First-principles data

Within DFT-PBE, BiIn2GaO6 in R3, no. 146 is found to have an effective mass of electrons of 1.07 m_0.

LuBiSc2O6 in R32 was studied in PW91, where its effective mass of electrons equals 0.54 m_0.

When Si (phase not stated) at ambient pressure is measured, the electron mass is 0.19 m_e (smallest effective mass). Within GLLB-SC, open-framework elemental silicon (Si24) (under 4 GPa pressure) is found to have an effective mass of electrons of 0.29 m_0.

Within DFT (LDA), CuNbO3 in R-3c, no. 167 (-2.4% uniaxial strain parallel to [1-100]) is found to have an effective mass of electrons of 0.47 m_0.

LaLuAl2O6 in R32 (+2.4% biaxial strain in the (0001) plane, other dimensions held) was studied in DFT-PBE, where its effective mass of electrons equals 2.58 m_0.

Within DFT-PBE, NiHfTa2O8 in P2, no. 3 (remark: doubtful) is found to have an effective mass of electrons of 2.18 m_0.

Within DFT (LDA), SnSiGe2O8 in P2/m is found to have an effective mass of electrons of 0.28 m_0.

Within AM05, TiGeSi2O8 in P3m1, no. 156 is found to have an effective mass of electrons of 4.03 m_0.